Computed values

At the Boltzmann equation in r2SCAN+U level, tetragonal Cd₂NiO₄ (No. 91) (temperature: 300, grain: 20) shows a κl,avg (300 K, phonon BTE, r2SCAN+U) of 4.05 W/(m K), a minimum over directions of the lattice thermal conductivity κl at 300 K from Boltzmann transport using r2SCAN with a Hubbard U correction of 3.97 W/(m K), a lattice thermal conductivity anisotropy κ_max/κ_min at 300 K (r2SCAN+U, BTE) of 1.06, a mean fractional linewidth ⟨Γ/ω⟩ at T = 300 K from the r2SCAN+U phonon Boltzmann equation of 2.05 %, a κC/(κP + κC) at T = 300 K (r2SCAN+U phonon BTE) of 8.15 % and a direction-averaged κL for 20 nm grains at 300 K from the r²SCAN+U phonon BTE of 1.52 W/(m K). At the DFT-r2SCAN level, the (010) surface of ZnBe2S3 (Imm2) shows a γ_surf of 0.60 J/m2. At the DFT-r2SCAN level, orthorhombic NiCmO₃ (No. 62) shows a calculated density of 10.65 g/cm^3, a ΔE vs. competing phases of -44 meV atom⁻¹, an atomization energy per atom of 5.75 eV/atom and a N(EF) of 0.13 per eV per atom. According to r2SCAN, for the best-conducting or the mean polarisation, orthorhombic CaY₂Te₃ (No. 71) has a lowest plasmon energy for the electric field along the most conductive direction or averaged over directions of 1.81 eV.